Simulation summary

According to HISS, interstitial O in amorphous In-Zn oxide (In:Zn = 2:1) (at a site where it rests at charge 0 as a peroxide ion, with O bonded to In at 2.07 Å, In at 2.37 Å, and O bonded to Zn at 2.02 Å, In at 2.26 Å, In at 2.28 Å, Fermi level at the conduction band minimum, against ½O2) (remark: a learned potential made the glass; not checked against measurements, and a related check on crystals missed; one site in one model) has a formation energy (charge 0) of 0.93 eV.
According to HSE06 hybrid DFT, a single N-for-O substitution in an amorphous oxide with cation composition In:Ga:Zn = 2:3:1 (E_F at CBM, vs. ½N2 and ½O2, original O-site coordination: 1 Ga (1.83 Å) + 2 In (2.01, 2.33 Å)) (remark: a learned potential made the glass; not checked against measurements, and a related check on crystals missed; one site in one model) has a formation energy (charge +1) of 5.78 eV and a formation energy (charge -1) of 3.49 eV.
According to DD-PBE0, a single N-for-O substitution in an amorphous oxide with cation composition In:Ga:Zn = 4:1:1 (O site with d(O–Ga) = 1.98 Å and d(O–In) = 2.11, 2.23, 2.43 Å in the defect-free cell, ε_F at CBM, μ = ½E(N2) and ½E(O2)) (remark: a learned potential made the glass; not checked against measurements, and a related check on crystals missed; one site in one model) has a formation energy (charge +1) of 6.01 eV and a formation energy (charge -1) of 4.12 eV.
According to optB88-vdW//rev-vdW-DF2, CH3C(CH)OH surface species on a RuAl(100) slab with aluminum termination (remark: the same calculation in rev-vdW-DF2 missed its lab check; some starts fell apart, so it may be short-lived) has a formation energy (against CH4(g), H2O(g) and H2(g)) of 2.41 eV.
According to r2SCAN+rVV10//rev-vdW-DF2, SiH2F on Co/Si-terminated CoSi(100) (remark: the same calculation in rev-vdW-DF2 missed its lab check; the slab's lower magnetic state isn't used) has a formation energy (against HF(g), SiH4(g) and H2(g)) of -2.75 eV.
At the r2SCAN+rVV10//rev-vdW-DF2 level, OH adsorbed on Mo(110) precovered with 10.7 O per nm² (1.12 nm² cell) (remark: the same calculation in rev-vdW-DF2 missed its lab check on clean surfaces; the layer has a lower arrangement that the search missed) shows a formation energy (against H2O(g) and H2(g)) of -1.46 eV and a change in adsorption energy from the clean surface (positive if weaker) of 0.10 eV.
At the DD-PBE0 level, Cl occupying the oxygen site in a-InGaZnO4 cooled from the melt at 270 K/ps (host O site with Ga/Zn/In/In neighbours originally at 1.83/2.02/2.14/2.21 Å, E_F at CB minimum, w.r.t. ½Cl2 and ½O2) (remark: a learned potential made the glass; not checked against measurements; one site in one model) shows a formation energy (charge +1) of 3.42 eV.
At the r2SCAN meta-GGA level, O-site F in amorphous In-Zn mixed oxide ([In]:[Zn] = 1:5) (average over sites, Fermi energy at the conduction band bottom, with respect to ½F2 and ½O2) (remark: a learned potential made the glass; not checked against measurements) shows a formation energy (charge +1) of -1.37 eV.
According to r2SCAN+rVV10//rev-vdW-DF2, surface-bound SiClCH2CHCH2 on IrSi (011) in the b < a < c axis setting, Si-terminated (remark: the same calculation in rev-vdW-DF2 missed its lab check) has a formation energy (against CH4(g), SiH4(g), HCl(g) and H2(g)) of -0.35 eV.
At the r2SCAN meta-GGA level, oxygen vacancy near the a-HfO2/a-Al2O3 interface (z = 0.5 Å into a-HfO2 (z = 0 at interface 2), bonding neighbors: 1 Al, 3 Hf, E_F = 0 at the a-HfO2 VBM, O2 molecules as chemical potential reference) (remark: one site in one model; not converged with the cell's size; not checked against measurements) shows a formation energy (charge -2) of 13.38 eV.
According to HSE06 hybrid DFT, V_O near the SiO2/4H-SiC interface, polar (0001) and (000-1) faces (0.7 Å into the amorphous SiO2 from interface 2, the C face, (000-1), of 4H-SiC against SiO2, at a site bonded to 1 C + 1 Si, Fermi level at the VBM of 4H-SiC, against O2 molecules) (remark: one site in one model; not checked against measurements) has a formation energy (charge +1) of 3.84 eV, a formation energy (charge 0) of 3.18 eV and a formation energy (charge -1) of 7.16 eV.
At the HSE06 (relaxed in HSE06) level, a single F-for-O substitution in an amorphous oxide with cation composition In:Ga:Zn = 5:1:6 (O site with d(O–Ga) = 1.87 Å and d(O–Zn) = 2.02, 2.10, 2.14 Å in the defect-free cell, ε_F at CBM, μ = ½E(F2) and ½E(O2)) (remark: a learned potential made the glass; not checked against measurements; one site in one model; may include the glass's own relaxation) shows a formation energy (charge +1) of -1.37 eV and a formation energy (charge -1) of 0.04 eV.